DFT results

Compound	Space group	Case	Method	Result
orthorhombic Ti-Ni compound TiNi$_5$	Cmmm	biaxially strained by -1.5% in the (001) plane	r²SCAN	a 3.477 Å; unit-cell edge length b 10.41 Å; cell parameter along the c axis 3.628 Å; volumetric mass density 8.636 g/cc; average nearest-neighbor distance ⟨d$_{NN}$⟩ 2.441 Å; shortest Ti–X distance (X in the first shell) 2.460 Å
rhombohedral ZnCd$_3$S$_2$Se$_2$	R$\bar{3}$m	-	GGA-PBEsol	a 3.832 Å; cell parameter along the c axis 37.87 Å; volumetric mass density 6.462 g/cc; average nearest-neighbor distance ⟨d$_{NN}$⟩ 2.685 Å